Computed values

CoLaZn2 (Cmcm) by DFT (r2SCAN) => ħω_p 2.97 eV, square root of the mean-square Fermi velocity 3.71 ×10⁵ m/s, product of resistivity and mean free path 22.3 ×10⁻¹⁶ Ω m², smallest principal plasma frequency 2.36 eV, maximum plasma frequency 3.69 eV, resistivity scaling figure of merit ρλ for the best axis 14.5 ×10⁻¹⁶ Ω m²
Ag9InZn2 (P4/mmm) by DFT (r2SCAN) => ħω_p 7.72 eV, square root of the mean-square Fermi velocity 11.9 ×10⁵ m/s, product of resistivity and mean free path 10.2 ×10⁻¹⁶ Ω m², smallest principal plasma frequency 7.30 eV, maximum plasma frequency 7.93 eV, resistivity scaling figure of merit ρλ for the best axis 9.70 ×10⁻¹⁶ Ω m²
CuGaTi (Immm) by DFT (r2SCAN) => ħω_p 3.15 eV, square root of the mean-square Fermi velocity 3.12 ×10⁵ m/s, product of resistivity and mean free path 16.7 ×10⁻¹⁶ Ω m², smallest principal plasma frequency 2.08 eV, maximum plasma frequency 4.42 eV, resistivity scaling figure of merit ρλ for the best axis 9.25 ×10⁻¹⁶ Ω m²
Ge4MnRh3Sr2 (P-4m2) by DFT (r2SCAN) => ħω_p 3.93 eV, square root of the mean-square Fermi velocity 4.06 ×10⁵ m/s, product of resistivity and mean free path 14.0 ×10⁻¹⁶ Ω m², smallest principal plasma frequency 2.18 eV, maximum plasma frequency 4.56 eV, resistivity scaling figure of merit ρλ for the best axis 10.5 ×10⁻¹⁶ Ω m²
B4MnMoV2 (Pmm2) by DFT (r2SCAN) => ħω_p 2.66 eV, square root of the mean-square Fermi velocity 2.79 ×10⁵ m/s, product of resistivity and mean free path 20.9 ×10⁻¹⁶ Ω m², smallest principal plasma frequency 1.83 eV, maximum plasma frequency 3.26 eV, resistivity scaling figure of merit ρλ for the best axis 13.8 ×10⁻¹⁶ Ω m²
InLaPdPt (P-3m1) by DFT (r2SCAN) => ħω_p 4.48 eV, square root of the mean-square Fermi velocity 6.01 ×10⁵ m/s, product of resistivity and mean free path 15.7 ×10⁻¹⁶ Ω m², smallest principal plasma frequency 3.16 eV, maximum plasma frequency 5.01 eV, resistivity scaling figure of merit ρλ for the best axis 12.9 ×10⁻¹⁶ Ω m²
Er7Ni2Te2 (Imm2) by DFT (r2SCAN) => ħω_p 2.09 eV, square root of the mean-square Fermi velocity 2.51 ×10⁵ m/s, product of resistivity and mean free path 30.5 ×10⁻¹⁶ Ω m², smallest principal plasma frequency 1.01 eV, maximum plasma frequency 3.27 eV, resistivity scaling figure of merit ρλ for the best axis 13.5 ×10⁻¹⁶ Ω m²
IrSc2Zn16 (R3m) by DFT (r2SCAN) => ħω_p 3.22 eV, square root of the mean-square Fermi velocity 3.90 ×10⁵ m/s, product of resistivity and mean free path 20.5 ×10⁻¹⁶ Ω m², smallest principal plasma frequency 3.01 eV, maximum plasma frequency 3.61 eV, resistivity scaling figure of merit ρλ for the best axis 17.4 ×10⁻¹⁶ Ω m²